Simulation summary

When Fe2CoPd8 (#12) is calculated with PBEsol (remark: doubtful), the total magnetic moment per atom is 0.97 μB per atom.